Computed values

With r2SCAN-D4//ωB97X-D3(BJ), we obtain for the gas-phase dissociative ionization e⁻ + c-C3F6 → C3F5 (SMILES F[C]1C(F)(F)C1(F)F) + F⁺ + 2 e⁻ (parent molecule: hexafluorocyclopropane) a thermodynamic energy threshold E_thr at 0 K of 22.34 eV.
Calculations on the reaction RuF* → Ru* + F* on Ru(0001) precovered with 9.8 NH per nm² (surface cell area 1.02 nm²) with harmonic transition-state theory on r2SCAN+rVV10//rev-vdW-DF2 (remark: the same calculation in rev-vdW-DF2 missed its lab check on clean surfaces' barriers; the layer rearranges into a higher form than its reference, and a lower one may exist; the barrier may be too high, as the path starts above the reactants' lowest state) yield a common logarithm of the rate constant of the back reaction in s⁻¹ per site, at 300 °C and unit coverages of 7.0.
Calculations on BaAuSn3 (space group I4mm) (r2SCAN structure) with r2SCAN + spin-orbit coupling + Boltzmann transport with a constant relaxation time (remark: the same calculation in r2SCAN missed its lab check on Hall coefficients for a constant mean free path; so anisotropic that a polycrystal's value can lie far from the mean) yield an ordinary Hall effect (OHE) coefficient in a weak a-axis magnetic field at 295 K (negative for electrons) of 9.32 ×10⁻¹⁰ m³/C, a low-field ordinary Hall coefficient R_H at 295 K for B ∥ c of 8.20 ×10⁻¹⁰ m³/C and an ordinary ⟨R_H⟩ (295 K, B → 0, orientation average) of 8.95 ×10⁻¹⁰ m³/C.
Calculations on one CO2 molecule in organosilicate glass (SiCOH) with two methyl groups to three Si (modelled as Si27C18O45H54) (at one cell's lowest site, centred 2.52 Å from the nearest atom of the undisturbed glass, closest contact O to H 2.55 Å, at rest) with r2SCAN+rVV10 (remark: the glass is a bond-switching model) yield a guest harm. vib. freq. (highest, glass fixed) of 2410 cm⁻¹, a 2nd highest harmonic eigenfrequency of the guest with the glass immobilised of 1350 cm⁻¹, a 3rd highest harmonic vibrational wavenumber of the guest in the rigid glass of 640 cm⁻¹, a guest harm. vib. freq. (4th highest, glass fixed) of 620 cm⁻¹, a guest harm. vib. freq. (5th highest, glass fixed) of 150 cm⁻¹ and a guest harm. vib. freq. (6th highest, glass fixed) of 140 cm⁻¹.